Simulation summary

- KNa2NiO2 (space group I4/mmm): r2SCAN meta-GGA net magnetic moment 0.17 μB/atom